DFT results

| Crystal | Case | Theory | Bader charge of La (one atom 4.6 Å from the defect's centre) [e] | Bader charge of La (one atom 4.7 Å from the defect's centre) [e] |
|---|---|---|---|---|
| hexagonal lanthanum(III) oxide | nitrogen on the oxygen site, charge state -1, at the O site coordinated by 4 La at 2.37–2.45 Å | DFT-r2SCAN | 2.08 | 2.08 |